Crystal; System; Theory; Remark; Result
freestanding (101)-oriented HfO2 thin film 8 cation layers thick, cut from the ferroelectric orthorhombic Pca2_1 phase; polar axis c, with 3 H2O taken up on each face per 36 Å² cell; r2SCAN+rVV10; "not checked against measurements; it may have no barrier to the lower form; sensitive to the arrangement of H; only metastable"; vacuum level on the side the polarization points toward minus that on the opposite side -2.80 eV
hydroxylated α-cristobalite SiO2(101) (single silanols, 4.9 OH/nm²); "Co atom (in C8H17CoN2; bonded to 2 N, and to 2 O of the surface) of the adsorbed product of the step O-H* + Co(iPr-amd)2 → O-Co(iPr-amd)* + HiPr-amd (iPr-amd = N,N'-diisopropylacetamidinato), coverage 0.61 per nm²"; r2SCAN+rVV10; the product may have lower forms; "shortest Co–N bond 2.00 Å; largest bonded Co–N distance 2.03 Å; shortest Co–O bond length to the surface 1.86 Å; maximum bond length r_max(Co–O_surf) 2.19 Å; vertical distance above the highest heavy atom of the adsorbate-free surface 0.8 Å"